Computed values

crystal & space group & theory & net magnetic moment μ [μ_B/atom] \\
\hline
tetragonal HfTi$_2$BaO$_6$ & P4/mmm, No. 123 & DFT (PBE) & 0.0 \\